Computed values

| Compound | Symmetry | Theory | Splitting of the top two valence bands [eV] |
|---|---|---|---|
| monoclinic MgSnGeO5 | C2/c | r2SCAN | 0.18 |